crystal, space group, case, method, remark, result
Sc(TeO3)F, Pnna, "Cl-for-O substitution, 8e site, x = 0.05, y = 0.16, z = 0.35, in the growth limit that most favours the defect", r2SCAN with HSE06 band edges, -, formation energy ΔEf with the Fermi level at the center of the bandgap 1.69 eV
hexagonal lanthanum(III) oxide, -, N–N complex (N(O)–N(O)), PBE0, the host may rearrange around N_O–N_O(+8); N_O–N_O(+8) may not be converged; N_O–N_O(+4) may not be converged; a level of N_O–N_O may be missing, (+4/+8) defect level above the top of the valence band 0.89 eV
SrAl2Si2, P-3m1, "one aluminum and one silicon atom with their lattice sites swapped, charge: 0", r²SCAN, -, total energy change on exchanging the positions of two nearby atoms 1.79 eV
rutile zinc difluoride, -, Sc-for-Zn substitution, r2SCAN with HSE06 band edges, further charges may be stable, (0/+1) defect level above the top of the valence band 5.29 eV; (0/+1) defect level below the bottom of the conduction band 0.87 eV
Ag2SnTe3(010) slab, Imm2, "outermost layer AgTe, subsurface SnTe", r2SCAN+rVV10, -, E_surf 0.32 J/m²
polar orthorhombic hafnium dioxide, Pca2_1, "vacancy-assisted diffusion of substitutional Al on Hf sites, charge state -5", r²SCAN, "The guest and the vacancy have formal charges of one sign, so they may repel, and be kept together only by the definition", migration energy barrier along the [0 0 1] direction 2.27 eV; highest transition-state energy among solute hops 1.32 eV; activation barrier for migration along the (0 1 0) plane (upper bound) 2.36 eV; upper-bound estimate of the three-dimensional migration energy barrier 3.31 eV
Rb3PO4, Pnma, "(010) surface, ending in Rb over O, from the bulk band edges", HSE06, -, electron affinity χ -0.94 eV
cubic Zn2Ti3O8, -, "Ti vacancy, under the most favorable growth conditions for the defect", r2SCAN with HSE06 band edges, -, formation energy ΔEf with the Fermi level at the center of the bandgap 5.31 eV
LaYZn2As2O2, P4mm, Zr-for-La substitution, HSE06, -, (0/+1) defect level above the top of the valence band 1.37 eV; (0/+1) defect level below the bottom of the conduction band 0.20 eV
Ag2GeS3(010) slab, Cmc2_1, "outermost layer Ag2S, subsurface Ge", r²SCAN, -, average surface stress (fxx + fyy)/2 (positive in tension) -0.1 N/m
InGaZnO4, P2/m, "N on O's site next to N on O's site, an ordered alloy", HSE06, N_O–N_O(+4) can rearrange into a lower defect; N_O–N_O(+4) may not be converged; N_O–N_O(+3) may not be converged, (+3/+4) defect level above the top of the valence band 1.35 eV; (+3/+4) defect level below the bottom of the conduction band 1.63 eV
La2PtAl6Si4(10-11) slab, R-3m, "outermost layer La, subsurface Al", r²SCAN, -, outward displacement of the outermost La atoms relative to the slab centre -0.21 Å
In2SbAs(112) slab, P-4m2, "outermost layer In2SbAs, subsurface In2SbAs", r2SCAN+rVV10, -, outward displacement of the outermost In atoms relative to the slab centre -0.52 Å; outward displacement of the outermost Sb atoms relative to the slab centre 0.39 Å; outward displacement of the outermost As atoms relative to the slab centre 0.15 Å
dirhodium phosphide(100) slab, Fm-3m, "outermost layer P, subsurface 2 Rh and, on the other side, outermost layer 2 Rh, subsurface P", r²SCAN, -, surface energy γ̄ (mean of top and bottom surfaces) 2.14 J/m²; average tensile surface stress (τ11 + τ22)/2 2.4 N/m
Lu(SeO3)F, P2_1/m, H in an interstitial position, r2SCAN with HSE06 band edges, -, no. of unpaired e⁻ (charge +1) 0.00; no. of unpaired e⁻ (charge 0) 1; no. of unpaired e⁻ (charge -1) 0.00
Y9In3N2, P-3m1, "(10-10) surface, ending in half a plane of YIn over 2 Y", r²SCAN, -, E_surf 1.16 J/m²